First-principles data

## LaBiAl2O6 in R32, -1% biaxial strain in the (0001) plane
HSE06@PBE results
theoretical E<sub>gap</sub>: 4.02 eV